{"compound": "GaAlAsSb", "space_group": "P3m1", "system": "-1% biaxial strain in the (0001) plane", "method": "LDA", "volume per atom [A^3/atom]": 24.5}
{"compound": "tetragonal NiKCsF4", "space_group": "P4/mmm, tetragonal", "method": "PBE+U", "calculated gap between occupied and unoccupied bands at the sampled k-points (may overestimate the band gap, reported as 0 below 0.1 eV) [eV]": 5.06}